(112) LiCu2SbS4 surface [I-42m]
functional: r2SCAN+rVV10
remark: may be polar
surface energy: 0.55 J/m²

(111) NiSn2 surface [Fm-3m], without spin polarization
functional: DFT (r2SCAN)
surface energy: 0.65 J/m²

(023) Ti2VO5 surface [Cmcm]
functional: DFT (r2SCAN)
surface energy: 0.95 J/m²

(001) ordered In0.5Al0.5Te surface [C2/c]
functional: r2SCAN+rVV10
surface energy: 0.17 J/m²

(21-30) LaNi2Zn3 surface [P6/mmm], without spin polarization
functional: DFT (r2SCAN)
surface energy: 1.29 J/m²

Zr3AlGe2Si3 [Fdd2], (010) surface
functional: DFT (r2SCAN)
surface energy: 1.48 J/m²

(001) Fe9Zn surface [P4/mmm]
functional: DFT (r2SCAN)
surface energy: 1.73 J/m²

(101) KLi2SbTe4 surface [I-42m]
functional: r2SCAN+rVV10
surface energy: 0.31 J/m²

W4IrB4 [C2/m], (112) surface
functional: DFT (r2SCAN)
surface energy: 2.37 J/m²

TaNi4Bi [P4/nmm], (001) surface, no spin
functional: DFT (r2SCAN)
surface energy: 0.12 J/m²

(11-20) Nb3S4 surface [P63/m]
functional: DFT (r2SCAN)
surface energy: 0.92 J/m²

(111) Cs8(SH)4(SeH)3F surface [Pm]
functional: r2SCAN+rVV10
surface energy: 0.27 J/m²

silicon monotelluride (SiTe) [Cmc21], (010) surface plane
functional: r2SCAN+rVV10
surface energy: 0.18 J/m²

uzonite (tetraarsenic pentasulfide), (110) surface plane
functional: r2SCAN+rVV10
surface energy: 0.17 J/m²

(311) Ba12Ga3O4 surface [Im-3]
functional: r2SCAN+rVV10
surface energy: 0.59 J/m²

(11-20) BeWN2 surface [R3m]
functional: DFT (r2SCAN)
surface energy: 3.14 J/m²